{"compound": "a free-standing (001) film of 6 cation layers cut from monoclinic (P21/c) Hf0.5Zr0.5O2", "system": "Hf and Zr in alternate planes, 2×1 cell, bare, doped with 1 Ta for Hf and 1 N for O per 53 Å² cell, dopants in the middle layers", "method": "LDA on r²SCAN+rVV10 geometries", "remark": "not checked against measurements; its sign can depend on which middle layer the dopants took", "change with doping in E_vac(high) − E_vac(low), with high and low denoting the faces as ranked before doping [eV]": 0.20}
{"compound": "a free-standing (001) film of 6 cation layers cut from polar orthorhombic (Pca21) Hf0.5Zr0.5O2", "system": "polar axis c, Hf and Zr in alternate planes, 1×2 cell, with 2 × (OH⁻ added on the positive face and H⁺ added on the negative face), doped with 2 La for Hf and 1 O vacancy per 53 Å² cell, dopants in the middle layers", "method": "PBEsol on r²SCAN+rVV10 geometries", "remark": "not checked against measurements; includes a rearrangement of a face; sensitive to the arrangement of H; its sign can depend on which middle layer the dopants took", "doping-induced shift of the vacuum level at the positive polar face relative to that at the negative polar face [eV]": -1.17}
{"compound": "a free-standing (111) film of 6 cation layers cut from polar orthorhombic (Pca21) Hf0.5Zr0.5O2", "system": "polar axis c, Hf and Zr in alternate planes, with 1 × (OH⁻ added on the positive face and H⁺ added on the negative face), doped with 1 Ge for Hf per 45 Å² cell, dopants in the outermost cation layer at the polarization's positive face", "method": "r²SCAN+rVV10", "remark": "not checked against measurements; sensitive to the arrangement of H", "doping-induced shift of the vacuum level at the positive polar face relative to that at the negative polar face [eV]": 1.13}
{"compound": "free-standing (111) slab of polar orthorhombic (Pca21) ZrO2 with 6 cation layers", "system": "polar axis c, with 1 × (OH⁻ added on the positive face and H⁺ added on the negative face), doped with 1 La for Zr and 1 interstitial H per 46 Å² cell, dopants in the middle layers", "method": "PBEsol on r²SCAN+rVV10 geometries", "remark": "not checked against measurements; sensitive to the arrangement of H; its sign can depend on which middle layer the dopants took", "doping-induced shift of the vacuum level at the positive polar face relative to that at the negative polar face [eV]": -0.13}
{"compound": "free-standing (111) slab of polar orthorhombic (Pca21) Hf0.5Zr0.5O2 with 6 cation layers", "system": "polar axis c, Hf and Zr in alternate planes, with 1 × (OH⁻ added on the positive face and H⁺ added on the negative face), doped with 1 Si for Hf per 45 Å² cell, dopants in the middle layers", "method": "r²SCAN+rVV10", "remark": "not checked against measurements; sensitive to the arrangement of H; its sign can depend on which middle layer the dopants took", "doping-induced shift of the vacuum level at the positive polar face relative to that at the negative polar face [eV]": 0.33}
{"compound": "slab model of the tetragonal HfO2 (101) surface (P42/nmc, free-standing, 6 cation layers)", "system": "indexed on a 3.6 × 3.6 × 5.2 Å cell, with 2 H2O taken up on each face, doped with 2 Y for Hf and 1 O vacancy per 45 Å² cell, dopants in the middle layers", "method": "r²SCAN+rVV10", "remark": "not checked against measurements; the doped film is only metastable; sensitive to the arrangement of H; its sign can depend on which middle layer the dopants took", "change with doping in E_vac(high) − E_vac(low), with high and low denoting the faces as ranked before doping [eV]": 0.89}